{"compound": "homobilayer of antiparallel GaSe-type AlTe in the AbbA CbbC configuration", "system": "stacking sequence read from the bottom up, capital letters denote anions", "method": "HSE06 on r2SCAN+rVV10 geometries", "remark": "not checked against measurements", "vacuum-aligned VBM (upper-side vacuum as zero, at 0.12 of the Γ-to-K path) [eV]": -5.463, "layer-projected weight of the valence band maximum (VBM) on layer 1 from the bottom [%]": 50, "layer-projected weight of the valence band maximum (VBM) on layer 2 from the bottom [%]": 50, "energy of the conduction band bottom at 0.91 of the Γ-to-M distance, measured from the vacuum level above [eV]": -3.439, "wavefunction weight on layer 1 from the bottom at the conduction band edge E_c [%]": 50, "wavefunction weight on layer 2 from the bottom at the conduction band edge E_c [%]": 50}